First-principles data

* orthorhombic Zr₅Nb₃Cd₃Al₃ [Pmm2]: r2SCAN magnetic moment 0.00 μB per atom
* tetragonal Cu₄TiS₄ [I4̄2m]: PBE density 4.52 g/cm³, energy above competing phases -56 meV/atom, cohesive energy 4.13 eV/atom
* orthorhombic EuRe₄Si₂ [Cmmm]: PBE volume 17.2 Å³ per atom
* tetragonal Ag₃CrO₄Cl [P4/nmm]: r²SCAN+rVV10 magnetic moment 0.00 μB per atom